| Crystal | Case | Method | Remark | Result |
|---|---|---|---|---|
| amorphous SiO2 with 4.1 OH per nm² | reaction O-[C3H9Si]* + MoO2Br2 → O-MoOBr2(O[C3H9Si])* at a full inhibitor layer of (dimethylamino)trimethylsilane (bound by SiMe3(NMe2) + H* → SiC3H9* + C2H7N; 2.8 per nm²), 1.45 nm² cell | HSE06-D3(BJ)//r2SCAN+rVV10 | not checked against measurements; one patch of a glass that a learned potential made; the slab has a lower form | transition-state energy (relative to the separated reactants) 1.14 eV; activation barrier (from the adsorbed state) 1.78 eV; reaction energy (from the separated reactants to the adsorbed products) -0.36 eV |
| the gas-phase dissociative electron attachment e⁻ + HfH(NMe2)2 → HfH(NMe2) + NMe2⁻ | - | r2SCAN-D4//ωB97X-D3(BJ) | not checked against measurements; the spin-orbit correction may lower a closed shell slightly too much | thermochemical threshold energy at 0 K 3.65 eV |
| amorphous In-Ga-Zn-O (In:Ga:Zn = 3:1:2) | O atom (bonded to 2 In and 1 Ga; 3.36 Å from the defect) at an O vacancy (charge 0; the missing O was bonded to 1 In, 1 Ga and 2 Zn; nearest metals In at 1.4 Å, Zn at 1.8 Å, Zn at 2.6 Å, Ga at 3.0 Å and Ga at 3.6 Å) | r2SCAN meta-GGA | not checked against measurements; a learned potential made the glass; with the core hole its sign may differ | initial-state O 1s binding-energy shift (relative to its element's mean in the defect-free film) -0.04 eV; initial-state O 1s binding-energy shift (relative to the same atom without the defect) -0.47 eV |
| a-InGaZnO4 containing one V_O | simulation cell of 168 atoms, sample ID 8 | HSE06 hybrid DFT | a learned potential made the glass; not checked against measurements; the RPA puts such levels lower in energy; corrected for the glass's own relaxation | transition level below conduction band (+2/0, between each charge's most stable site) -0.10 eV |
| gas-phase reaction IrCp(CO)(py) → IrCp(CO) + pyridine | py: pyridine | ωB97M(2)//PBE0-D3(BJ) | not checked against measurements; a ground state's spin is unsure | bond dissociation enthalpy at 298 K 196.0 kJ/mol |
| polar o-Hf0.5Zr0.5O2 co-doped on the cation sublattice with La (6.25%) and P (6.25%) | fully relaxed (zero stress), one Hf14Zr14La2P2O64 SQS realization, single ferroelectric domain, Voigt axes 1 ∥ long lattice vector and 3 ∥ P counted from fluorite | r2SCAN+rVV10 | not checked against measurements; the polar phase is strongly distorted; a more distorted form of the stress-free polar phase is lower; uncertain, as one strain is very soft; functionals disagree widely | piezoelectric constant d33 -0.4 pm/V |
| gaseous [Mo(OH)5]2 | - | r2SCAN-D4//PBE0-D3(BJ) | a ground state's spin is unsure | energy of the broken-symmetry singlet relative to the triplet 0.1 kJ/mol |
| amorphous In-Ga-Zn oxide (In:Ga:Zn = 2:1:1) | O atom (bonded to 2 In and 2 Zn; 2.87 Å from the defect) at an O vacancy holding two H (charge 0; as two H on metals; the missing O was bonded to 2 In and 2 Zn; nearest metals Zn at 2.0 Å, In at 2.1 Å, In at 2.2 Å, Zn at 2.5 Å and Zn at 3.4 Å) | HSE06 on r2SCAN geometries | such values missed their lab check; a learned potential made the glass | quadrupole coupling C_Q of ¹⁷O -1.89 MHz |
| amorphous In-Ga-Zn oxide (In:Ga:Zn = 1:1:4) | O atom (bonded to 1 In and 2 Zn; 3.36 Å from the defect) at an O vacancy (charge 0; the missing O was bonded to 1 In, 1 Ga and 1 Zn; nearest metals In at 1.1 Å, Zn at 1.8 Å, Ga at 2.9 Å, Zn at 3.1 Å and Zn at 3.3 Å) | r2SCAN meta-GGA | not checked against measurements; a learned potential made the glass; with the core hole its sign may differ | initial-state O 1s binding-energy shift (relative to its element's mean in the defect-free film) 0.05 eV; initial-state O 1s binding-energy shift (relative to the same atom without the defect) -0.07 eV |
| amorphous In-Ga-Zn-O (In:Ga:Zn = 2:2:1) | O atom (bonded to 1 In and 2 Ga at 1.86 to 2.17 Å), non-defective cell, melt-quench realization 8 | HSE06 on r2SCAN geometries | such values missed their lab check; a learned potential made the glass | quadrupole coupling C_Q of ¹⁷O 5.86 MHz |
| the gas-phase dissociation SeH(NEtMe)⁻ (in loosely held pieces) → Se(NEtMe) + H⁻ | - | ωB97M-V//ωB97X-D3(BJ) | not checked against measurements | dissociation energy at 0 K 2.44 eV |
| BI3 on Cu(111) | - | detailed balance with unit sticking on rev-vdW-DF2 | this method missed its lab check on binding energies; some starts fell apart, so it may be short-lived | log10 of the desorption rate constant in s⁻¹ (200 °C) -3.5; log10 of the desorption rate constant in s⁻¹ (300 °C) -0.1; log10 of the desorption rate constant in s⁻¹ (400 °C) 2.3 |
| monoclinic P21/c Hf0.5Zr0.5O2 with 12.5% cation-site Bi doping and 3.12% of O sites vacant for charge compensation | zero pressure, one Hf14Zr14Bi4O62 SQS | HSE06 on r2SCAN+rVV10 geometries | not checked against measurements | energy relative to the polar Pca21 phase -39.5 meV per formula unit |
| two-atom system of uncharged Si and Kr in free space | lowest state identified, atoms colliding head-on, vs. initial relative kinetic energy | scalar-relativistic PBE0 | not checked against measurements | distance of closest approach (at 1 eV) 2.168 Å; distance of closest approach (at 3 eV) 1.912 Å; distance of closest approach (at 10 eV) 1.610 Å; distance of closest approach (at 30 eV) 1.332 Å; distance of closest approach (at 100 eV) 1.015 Å; distance of closest approach (at 300 eV) 0.735 Å |
| F on O's site in amorphous In-Zn oxide (In:Zn = 5:1) | charge -1, as a fluoride ion, with two electrons trapped near it, with F bonded to In at 2.35 Å, Zn at 2.39 Å, In at 2.49 Å, In at 2.52 Å | r2SCAN meta-GGA | a learned potential made the glass; the ion has left its site, so it's more like an interstitial near a neutral vacancy; in a larger cell the conduction band may take its electrons | highest harmonic wavenumber of the defect's atoms, with the host held 264 cm-1; Bader charge of that F -0.84 e |
| amorphous In-Ga-Zn oxide (In:Ga:Zn = 1:1:2) | Zn atom (bonded to 5 O at 2.01 to 2.18 Å), defect-free, quenched sample 6 | HSE06 on r2SCAN geometries | such values missed their lab check; a learned potential made the glass | quadrupole coupling C_Q of ⁶⁷Zn -10.0 MHz |
| CH3CO on Mo(111) | - | rev-vdW-DF2 | - | net Bader charge on the adsorbate -0.93 e; work function change on adsorption (one adsorbate per 1.2 nm²) -0.16 eV; highest harmonic wavenumber of the adsorbate 2985 cm-1 |
| amorphous-phase Al2SiO5 | reaction Si-O + NH3 → Si-NH2 + H-O of one molecule with one Si-O bond, average of 3 typical bonds | PBE0-D3(BJ) on r2SCAN+rVV10 geometries | the same calculation in r2SCAN+rVV10 missed its lab check on reaction energies; a learned potential made the glass; the search is unsure in glasses with a metal; at some sites the attacked bond doesn't fully break | reaction energy (from the free gas and the empty glass, negative if favourable) 1.12 eV |
| perovskite-phase CaTiO3 with 1 scandium and 1 niobium co-substituted for titanium in every 8 formula units | lowest-energy configuration found, zero stress, space group P1 | r2SCAN+rVV10 | not checked against measurements | effective coordination number of Ti 5.9; largest displacement of Ti from its ideal site 0.09 Å; mean bond length of Nb 1.975 Å; shortest bond of Nb 1.938 Å; effective coordination number of Nb 6; largest displacement of Nb from its ideal site 0.02 Å |
| amorphous Si2N2O with surface coverages of 1.7 nm⁻² for NH2, 3.4 nm⁻² for OH and 3.4 nm⁻² for NH | reaction O-H* + B2H6 → O-BH2* + BH3* + H2 (with further changes of bonds), 1.18 nm² surface unit cell, gas-phase pressure of 10 Pa | transition-state theory on optB88-vdW//r2SCAN+rVV10 | r2SCAN+rVV10 missed its lab check on sticking probabilities; a lower path may exist; its edge-sharing tetrahedra may be unusually reactive; one patch of a glass that a learned potential made; other bonds change too; the slab has a lower form | Arrhenius activation energy of the reaction from the adsorbed state (250 °C) 0.80 eV; log10 of the rate constant of the reaction from the adsorbed state in s⁻¹ (250 °C) 3.8; log10 of the reverse rate constant in s⁻¹ (250 °C) 3.6; log10 of the reaction probability per collision (250 °C) -7.9 |
| the reaction SiN* → N* + Si* on Ir(111) | - | r2SCAN+rVV10//rev-vdW-DF2 | not checked against measurements | reaction energy (each species adsorbed separately) -0.79 eV |
| gaseous GaH2F | name: fluorodihydridogallium | ωB97M-V//ωB97X-D3(BJ) | - | Ga 4p share of the extra electron's orbital in the relaxed anion 63 %; Ga 4s share of the extra electron's orbital in the relaxed anion 17 %; H 1s share of the extra electron's orbital in the relaxed anion 11 %; F 2p share of the extra electron's orbital in the relaxed anion 5 %; share of the extra electron's orbital in the relaxed anion that lies outside the free atoms' occupied shells 5 %; root-mean-square radius of the extra electron's orbital in the relaxed anion 2.0 Å |
| gas-phase reaction TiBr4 + SiH4 → TiHBr3 + SiH3Br | - | transition-state theory on CCSD(T)//PBE0-D3(BJ) | not checked against measurements | log10 of the rate per molecule in s⁻¹ under 100 Pa of the co-reactant (200 °C) -10.2; log10 of the rate per molecule in s⁻¹ under 100 Pa of the co-reactant (300 °C) -7.8; log10 of the rate per molecule in s⁻¹ under 100 Pa of the co-reactant (400 °C) -6.1 |
| amorphous TiO2 with 4.1 OH per 100 Å² of surface | bis(ethylcyclopentadienyl)ruthenium adsorbed on a full inhibitor layer of ethanol (bound by EtOH + OH* → C2H5O* + H2O; 4.1 per nm²), 1.46 nm² surface unit cell | transition-state theory on HSE06-D3(BJ)//r2SCAN+rVV10 | not checked against measurements; one patch of a glass that a learned potential made; with estimated vibrations | Arrhenius activation energy of molecular desorption (250 °C) 0.74 eV; log10 of the rate constant of molecular desorption in s⁻¹ (150 °C) 9.4; log10 of the rate constant of molecular desorption in s⁻¹ (250 °C) 11.1; log10 of the rate constant of molecular desorption in s⁻¹ (350 °C) 12.2 |